Calculated properties

We ran vdW-DF-cx on Sr2ZnGa3 (Cm) and found that its density of states N(E) averaged over approximately E_F ± 0.2 eV is 0.357 states/eV per atom.

When LiZr3 (Cmcm) is calculated with optB88-vdW, the density of states N(E) averaged over approximately E_F ± 0.2 eV is 1.114 states/eV per atom.

When ScGe2 (Cmcm) (+1% biaxial strain in the (001) plane) is calculated with DFT-r2SCAN, the density of states N(E) averaged over approximately E_F ± 0.2 eV is 0.397 states/eV per atom, the strain energy per atom is 1.740 meV atom⁻¹ and the mean in-plane stress σ_∥ (positive = tensile) is 1.495 GPa.

We ran BLYP on Y2ZrCu3 (P-3m1) and found that its density of states N(E) averaged over approximately E_F ± 0.2 eV is 1.140 states/eV per atom.

When HfGeS2 (R-3m) (using the HfSnS2 cell parameters) is calculated with DFT-PBEsol, the density of states N(E) averaged over approximately E_F ± 0.2 eV is 0.434 states/eV per atom, the Fermi-surface average of v_F is 6.674 10⁵ m/s, the Drude plasma energy ħω_p averaged over directions is 4.954 eV, the Drude plasma frequency for light polarized in the basal plane is 5.397 eV, the Drude plasma frequency for light polarized along c is 3.922 eV and the product of resistivity and electron mean free path, averaged over directions is 14.18 10⁻¹⁶ Ω m².

We ran DFT-r2SCAN on In2B2AsSb3 (Pmm2) and found that its density of states N(E) averaged over approximately E_F ± 0.2 eV is 0.129 states/eV per atom.

We ran BEEF-vdW on SnNb2Ti (P4_2/mmc) and found that its density of states N(E) averaged over approximately E_F ± 0.2 eV is 1.665 states/eV per atom.

When GeTe (Cmcm) is calculated with DFT (LDA) (remark: doubtful: it relaxed to a cell whose proportions differ from the given one's by over 8%), the density of states N(E) averaged over approximately E_F ± 0.2 eV is 0.230 states/eV per atom and the Fermi-surface average of v_F is 5.398 10⁵ m/s.

We ran DFT-PBEsol on NiHg (Pm-3m) ((001) plane strained biaxially by -2.25%, remaining dimensions unchanged) and found that its density of states N(E) averaged over approximately E_F ± 0.2 eV is 0.575 states/eV per atom, its Fermi-surface average of v_F is 5.740 10⁵ m/s, its strain energy per atom is 15.18 meV atom⁻¹ and its mean in-plane stress σ_∥ (positive = tensile) is -7.912 GPa.

We ran r2SCAN+D3(BJ) on WLuMgCaO6 (Cm) (using the CaMgScWO6 cell parameters) and found that its density of states N(E) averaged over approximately E_F ± 0.2 eV is 0.462 states/eV per atom.

When AlCu (Pm-3m) ((001) biaxial strain, ε = +2.4%) is calculated with DFT (LDA), the density of states N(E) averaged over approximately E_F ± 0.2 eV is 0.283 states/eV per atom, the Fermi-surface average of v_F is 9.408 10⁵ m/s and the mean in-plane stress σ_∥ (positive = tensile) is -1.371 GPa.

When PtNi4 (I4/m) is calculated with PBEsol+SOC, the density of states N(E) averaged over approximately E_F ± 0.2 eV is 1.578 states/eV per atom, the largest atomic spin magnetic moment is 0.626 μ_B and the maximum absolute site-resolved orbital moment m_orb is 0.106 μ_B.

When NiAs-type TiAs is calculated with DFT-PBEsol, the density of states N(E) averaged over approximately E_F ± 0.2 eV is 0.794 states/eV per atom, the Fermi-surface average of v_F is 3.036 10⁵ m/s, the Drude plasma energy ħω_p averaged over directions is 3.413 eV, the Drude plasma frequency for light polarized in the basal plane is 2.968 eV, the Drude plasma frequency for light polarized along c is 4.161 eV and the product of resistivity and electron mean free path, averaged over directions is 13.35 10⁻¹⁶ Ω m².

When φ-AgIn2 (I4/mcm) (-4.5% biaxial strain in the (110) plane) is calculated with vdW-DF-cx, the density of states N(E) averaged over approximately E_F ± 0.2 eV is 0.374 states/eV per atom and the mean in-plane stress σ_∥ (positive = tensile) is -4.672 GPa.

We ran rev-vdW-DF2 on Zr2HfSe3Te3 (P3m1) (pressure: 4.5 GPa) and found that its density of states N(E) averaged over approximately E_F ± 0.2 eV is 0.280 states/eV per atom.

We ran AM05 on T′-CuLa2O4 and found that its density of states N(E) averaged over approximately E_F ± 0.2 eV is 0.122 states/eV per atom.

We ran DFT-HSE06 on Cu3Sc (P6_3/mmc) (using the ScRh3 cell parameters) and found that its density of states N(E) averaged over approximately E_F ± 0.2 eV is 0.470 states/eV per atom.

We ran DFT-r2SCAN on Ag5MgSr (I-4m2) (+1.5% strain applied along the [001] axis) and found that its density of states N(E) averaged over approximately E_F ± 0.2 eV is 0.372 states/eV per atom, its strain energy per atom is 1.233 meV atom⁻¹ and its uniaxial stress (+ tensile, − compressive) is 1.273 GPa.

We ran vdW-DF3-opt2 on MoNbN (P4/nmm) and found that its density of states N(E) averaged over approximately E_F ± 0.2 eV is 0.307 states/eV per atom.

When NiCo3Mn4 (P4/mmm) is calculated with DFT-HSE06 (remark: doubtful: the cell isn't fully relaxed), the density of states N(E) averaged over approximately E_F ± 0.2 eV is 0.396 states/eV per atom, the degree of spin polarisation around E_F is -49.57 % and the largest atomic spin magnetic moment is 3.813 μ_B.

When Y2PSb (P4/mmm) is calculated with LDA+U, the density of states N(E) averaged over approximately E_F ± 0.2 eV is 0.115 states/eV per atom.

When MoTiRu2Si4 (Pm) is calculated with DFT-PBEsol, the density of states N(E) averaged over approximately E_F ± 0.2 eV is 0.662 states/eV per atom, the G_H is 79.54 GPa, the E_VRH is 211.5 GPa, the Poisson's ratio ν_H in the Hill approximation is 0.330, the longitudinal sound speed in the polycrystalline material is 6.671 km s⁻¹ and the shear sound speed (polycrystalline) is 3.364 km s⁻¹.

We ran DFT-r2SCAN on ScPdAg4 (F-43m) and found that its density of states N(E) averaged over approximately E_F ± 0.2 eV is 0.692 states/eV per atom, its Drude plasma energy ħω_p averaged over directions is 4.760 eV and its product of resistivity and electron mean free path, averaged over directions is 11.53 10⁻¹⁶ Ω m².

We ran DFT (LDA) on Pt2CuAl (Cmmm) and found that its density of states N(E) averaged over approximately E_F ± 0.2 eV is 0.289 states/eV per atom, its Fermi-surface average of v_F is 7.696 10⁵ m/s and its E − E(P4/mmm) is 49.06 meV atom⁻¹.